Calculated properties

r²SCAN+D4 predicts that Au$_{6}$LaSi$_{2}$ (No. 123) has a N(E) within ~0.4 eV of E$_{F}$ of 0.352 states/eV per atom. DFT (r2SCAN) gives Au at the Mg position in LaMgSn$_{2}$ (No. 121) (1 in 8) a N(E) within ~0.4 eV of E$_{F}$ of 0.311 states/eV per atom. hybrid DFT (HSE06) predicts that Cr$_{3}$FeNb$_{2}$ (No. 166) has a N(E) within ~0.4 eV of E$_{F}$ of 0.382 states/eV per atom, a spin polarization near the Fermi level of 18.30 % and a maximum local spin moment of 3.042 Bohr magnetons. hybrid DFT (HSE06) predicts that AuCu7Sn8 (P2/m) has a N(E) within ~0.4 eV of E$_{F}$ of 0.278 states/eV per atom. DFT (PBEsol) gives neutral interstitial Sc in NiScSi$_{3}$ (No. 65) (50-atom cell) a N(E) within ~0.4 eV of E$_{F}$ of 0.241 states/eV per atom. DFT (PBEsol) gives Mo$_{2}$NiRu$_{3}$ (No. 8) a N(E) within ~0.4 eV of E$_{F}$ of 1.004 states/eV per atom. DFT (r2SCAN) gives Hf at the Sc position in AlIrSc$_{2}$ (No. 225) (1 in 16) a N(E) within ~0.4 eV of E$_{F}$ of 0.363 states/eV per atom. DFT (PBEsol) gives Sb at the Bi position in Bi$_{2}$FeZr$_{6}$ (No. 157) (1 in 6) a N(E) within ~0.4 eV of E$_{F}$ of 0.971 states/eV per atom.